Task: estimate the r2SCAN+D3(BJ) result for a two-dimensional crystal of scandium oxybromide in Pmmn, #59 (number of layers: 1).
Answer: mean electron mass 1.11 m_e

Task: estimate the LDA result for a two-dimensional crystal of At2 Br1 in C2, #5 (3L).
Answer: mean electron mass 0.45 m_e

Task: estimate the LDA result for PbRuO3 in P21/m (remark: doubtful).
Answer: mean electron mass 1.18 m_e

Q: What does GGA-PBEsol give for platinum triiodide in C2/c, #15 (remark: doubtful: the gap is so narrow that the bands may be inverted)?
A: The mean electron mass is 0.31 m_e.

Q: What does r²SCAN give for Ag2 Ca1 S4 Sn1 in I$\bar{4}$2m, #121?
A: The mean electron mass is 0.26 m_e.

In experiments on BaTiO3 (P4mm), the electron mass is 6.5 m_e.
Q: What does r²SCAN give for rhombohedral BaTiO3 in R3m?
A: The mean electron mass is 1.29 m_e.

Task: estimate the r2SCAN-L result for Sn4Ge4Se5Te3 in Pm.
Answer: mean electron mass 0.25 m_e

Q: What does LDA give for Ga4SiGeTe2 in I-4?
A: The mean electron mass is 0.03 m_e.